Cd₂SeTe (P3m1), (0001) plane strained biaxially by +1.5%
functional: PBE
remark: without LO-TO splitting
highest phonon wavenumber at q = 0 (without LO–TO splitting): 163 1/cm

tetragonal Ruddlesden-Popper Hf₂O₇Sr₃
functional: PBE
cell volume per atom: 14.9 A^3/atom

KLaO₆Ru₂ (Amm2), (001) plane strained biaxially by +2.4%
functional: MACE-MPA-0 (machine-learned potential)
remark: without LO-TO splitting
highest phonon wavenumber at q = 0 (without LO–TO splitting): 522 1/cm

Hf2NbO6 (P-3m1)
functional: PET-OMAD-S (machine-learned potential)
cell volume per atom: 10.4 A^3/atom

CdMnTe₂ (Cm), ε_biax = +1.5% in the (001) plane, all other strains zero
functional: PBE
net spin moment: 0.00 μB/atom

O₅SiW (I4mm)
functional: PET-OMAD-S+D3(BJ) (machine-learned potential)
lowest zone-center optical phonon frequency (negative if imaginary): -194.5 1/cm

AlO₆Sm₂Ti (R3̄)
functional: LAK
remark: doubtful: it includes the strain energy of another functional's geometry
ΔH_f: -3.51 eV per atom

SSeTa (P6̄m2)
functional: PBE
remark: doubtful: it includes the strain energy of another functional's geometry
ΔH_f: -0.90 eV per atom

F₁₈Li₆Mn₂Ti (P3̄m1)
functional: PBE+U
net spin moment: 0.22 μB/atom

AlAs₅BIn₄P (Cm)
functional: PET-MAD-S 1.6 (machine-learned potential)
lowest zone-center optical phonon frequency (negative if imaginary): 39.28 1/cm

LaB6 (Pm-3m)
functional: RPBE+D3
lowest zone-center optical phonon frequency (negative if imaginary): 180.8 1/cm

ReO3-type tungsten trioxide
functional: LAK
incompressibility: 258 GPa
lab value: WO3 (P21/c): bulk modulus = 27 GPa

FH₂La (P6/mmm)
functional: HSE06@PBE
calculated lowest direct band-gap energy E_dir: 3.311 eV

NbSe₈W₃ (Imm2), 6 GPa
functional: LDA
remark: doubtful
density of electronic states g(E) within roughly 0.4 eV on either side of the Fermi level: 0.261 states/eV per atom

MoNbS₈W₂ (P6̄m2)
functional: PBE+D3(BJ)
ΔH_f: -1.01 eV per atom

HfN₃WZr (P3m1)
functional: SevenNet-l3i5 (machine-learned potential)
incompressibility: 301 GPa

TaW (Cmmm), (100) plane strained biaxially by -2.4%
functional: EAM (force field)
cell volume per atom: 16.4 A^3/atom

SSeTe₂Zn₄ (R3m)
functional: PET-OMAD-S (machine-learned potential)
C44: 23.10 GPa
ν_VRH: 0.294
longitudinal sound velocity v_l (polycrystalline): 4.130 km/s
polycrystalline transverse sound velocity: 2.229 km/s
Debye characteristic temperature from elastic data: 255.8 K

8H-silicon carbide (P6₃mc), (0001) plane strained biaxially by +1.6%
functional: PBE
cell length a: 3.150 angstrom
unit cell dimension c: 20.21 angstrom
mass density: 3.067 g cm⁻³
mean nearest-neighbour distance: 1.905 angstrom
minimum first-shell distance around Si: 1.903 angstrom
longest Si–neighbour distance in the first coordination sphere: 1.923 angstrom
lab value: unstrained SiC (8H, P63mc): a = 3.079, c = 20.147 Å (300 K); unstrained SiC (α, P63mc): density = 3.18 g/cm³ (single crystal, whisker)

Ge2Si (P3m1), +2% uniaxial strain along [11-20]
functional: r²SCAN
total energy per atom referenced to zero strain: 4.001 meV atom⁻¹
axial stress under uniaxial loading (tensile positive): 3.031 GPa

Hg₅S₃Se₂ (I4̄m2)
functional: r²SCAN
mass density: 7.580 g cm⁻³
mean nearest-neighbour distance: 2.607 angstrom
cell length a: 4.278 angstrom
unit cell dimension c: 30.10 angstrom
⟨d⟩ from the Hg site to its 4 NNs: 2.616 angstrom

zinc-blende GaAs (F-43m), +1.5% biaxial strain in the (001) plane
functional: r²SCAN
calculated band-gap energy: 0.69 eV
lab value: unstrained GaAs (sphalerite, F-43m): band gap = 1.43 eV (at Γ)

As₄Ge₃ (P6₃/m)
functional: PET-OMAD-S (machine-learned potential)
C44: 19.64 GPa
ν_VRH: 0.307
longitudinal sound velocity v_l (polycrystalline): 3.546 km/s
polycrystalline transverse sound velocity: 1.872 km/s
Debye characteristic temperature from elastic data: 210.2 K

AsBGaN (P6̄m2), uniaxial strain ∥ [112̄0]: +2%
functional: PET-OMAD-S+D3(BJ) (machine-learned potential)
remark: without LO-TO splitting
highest phonon wavenumber at q = 0 (without LO–TO splitting): 895 1/cm